compound & symmetry & case & method & remark & result \\
\hline
wurtzite aluminum nitride & P6_3mc, no. 186 & C_{Al} defect, spin-polarized, total moment 1 μB at charge state +2 and 0 μB at charge state +1 & DD-r²SCAN & one vibration describes it poorly; from an extrapolated curve; such barriers missed their lab check, and real ones can be far lower & activation barrier for capture of a hole at charge +1, Marcus model 0.11 eV \\
wurtzite zinc oxide & P6_3mc, no. 186 & V_{Zn}-Ga_{Zn} complex, spin-polarized, total moment 2 μB at charge state +1 and 1 μB at charge state 0 & HISS & such barriers missed their lab check, and real ones can be far lower & non-radiative electron-capture barrier by Marcus theory, starting from charge state +1 0.55 eV; activation barrier for capture of a hole at charge 0, Marcus model 0.00 eV \\
zinc blende gallium arsenide & - & V_{Ga}-Be_{Ga} complex, spin-polarized, total moment 2 μB at charge state -2 and 1 μB at charge state -3 & HISS & the pair isn't bound at some charges; such barriers missed their lab check, and real ones can be far lower & non-radiative electron-capture barrier by Marcus theory, starting from charge state -2 0.26 eV; activation barrier for capture of a hole at charge -3, Marcus model 0.30 eV \\
zinc blende Si0.5Ge0.5 & - & H_{i}-V_{Si} complex, ordered-alloy cell, N↑ − N↓ equivalent to 2 μB with defect charge -1 and 1 μB with defect charge -2 & DD-r²SCAN & the spin is unsure; such barriers missed their lab check, and real ones can be far lower & non-radiative electron-capture barrier by Marcus theory, starting from charge state -1 0.01 eV; activation barrier for capture of a hole at charge -2, Marcus model 0.83 eV \\
α-quartz GeO2 & P3121 & Mg on Ge's site, net spin 1 μB at charge -1 and 0 μB at charge -2 & hybrid DFT (HSE06) & other motions may carry the capture; the carrier moves to other atoms on the way, and a lower barrier may exist; such barriers missed their lab check, and real ones can be far lower & activation barrier for capture of a hole at charge -2, Marcus model 0.81 eV \\
wurtzite gallium nitride & - & O_{N}-Li_{Ga} complex, spin-polarized, total moment 1 μB at charge state 0 and 0 μB at charge state -1 & DD-r²SCAN & from an extrapolated curve; such barriers missed their lab check, and real ones can be far lower & non-radiative electron-capture barrier by Marcus theory, starting from charge state 0 1.16 eV; height of the crossing point above the initial-state minimum in the configuration coordinate diagram, hole capture at q = -1 0.05 eV; activation barrier for capture of a hole at charge -1, Marcus model 0.02 eV \\
beta-Ga2O3 & C2/m & C on O's site next to interstitial H, on the O site with 3 Ga neighbours at a mean 1.91 Å, net spin 1 μB at charge +2 and 0 μB at charge +1, in a metastable form at charge +1 & DFT (r2SCAN) & it has rearranged away from the named sites; one charge is never the lowest (negative U); such barriers missed their lab check, and real ones can be far lower & non-radiative electron-capture barrier by Marcus theory, starting from charge state +2 0.02 eV \\
HfZrO4 & Pc & N on O's site, on the O site with 1 Hf + 2 Zr neighbours at a mean 2.11 Å, net spin 0 μB at charge +3 and 1 μB at charge +2, in a metastable form at charge +2 & DD-r²SCAN & it has rearranged away from the named sites; a lower electronic state was found; the carrier changes its orbital on the way; one vibration describes it poorly; such barriers missed their lab check, and real ones can be far lower & non-radiative electron-capture barrier by Marcus theory, starting from charge state +3 0.15 eV \\
4H-silicon carbide & - & H_{i}-V_{C} complex, quasi-cubic C site, spin moment 0 μB in charge state +1 and 1 μB in charge state 0 & DFT (r2SCAN) & such barriers missed their lab check, and real ones can be far lower & non-radiative electron-capture barrier by Marcus theory, starting from charge state +1 0.25 eV; height of the crossing point above the initial-state minimum in the configuration coordinate diagram, hole capture at q = 0 0.79 eV; activation barrier for capture of a hole at charge 0, Marcus model 0.74 eV \\
zinc blende gallium phosphide & F-43m, no. 216 & H_{i} defect, spin magnetic moments of 1 and 0 μB in charge states 0 and -1, respectively, metastable in charge state -1 & hybrid DFT (HSE06) & one charge is never the lowest (negative U); such barriers missed their lab check, and real ones can be far lower & non-radiative electron-capture barrier by Marcus theory, starting from charge state 0 0.13 eV; activation barrier for capture of a hole at charge -1, Marcus model 1.73 eV \\
c-silicon & - & Co_{i}-Zn_{Si} complex, spin-polarized, total moment 0 μB at charge state +1 and 1 μB at charge state 0 & HISS & may be a broken-symmetry spin state; the spin is unsure; such barriers missed their lab check, and real ones can be far lower & non-radiative electron-capture barrier by Marcus theory, starting from charge state +1 2.01 eV; activation barrier for capture of a hole at charge 0, Marcus model 0.00 eV \\
cubic diamond (carbon) & - & V_{C}-Sn_{C} complex, spin-polarized, total moment 1 μB at charge state +1 and 2 μB at charge state 0 & hybrid DFT (HSE06) & such barriers missed their lab check, and real ones can be far lower & activation barrier for capture of a hole at charge 0, Marcus model 1.92 eV \\
hafnon (hafnium silicate) & - & La_{Hf} defect, spin-polarized, total moment 1 μB at charge state 0 and 0 μB at charge state -1 & HISS & the carrier changes its orbital on the way; such barriers missed their lab check, and real ones can be far lower & activation barrier for capture of a hole at charge -1, Marcus model 0.04 eV \\
bixbyite yttria & - & Sb_{Y} defect, yttrium site having 6 oxygen neighbours, mean distance 2.28 Å, excess of spin-up over spin-down worth 0 μB at charge 0 and 1 μB at charge -1, charge 0 relaxed to a metastable form & DD-r²SCAN & one charge is never the lowest (negative U); one vibration describes it poorly; the host also self-traps holes; such barriers missed their lab check, and real ones can be far lower & activation barrier for capture of a hole at charge -1, Marcus model 1.38 eV \\
germanium-I & - & V_{Ge}-As_{Ge} complex, spin-polarized, total moment 1 μB at charge state 0 and 0 μB at charge state -1 & HISS & the spin is unsure; a lower electronic state was found; such barriers missed their lab check, and real ones can be far lower & activation barrier for capture of a hole at charge -1, Marcus model 0.04 eV \\
m-hafnia & - & N_{O}-N_{O} complex, 3-fold Hf-coordinated O site (mean distance 2.08 Å) and 3-fold Hf-coordinated O site (mean distance 2.08 Å), total magnetic moment 0 μB for q = 0 and 1 μB for q = -1, metastable configuration for q = -1 & DFT (r2SCAN) & it has rearranged away from the named sites; one charge is never the lowest (negative U); from an extrapolated curve; such barriers missed their lab check, and real ones can be far lower & non-radiative electron-capture barrier by Marcus theory, starting from charge state 0 0.10 eV \\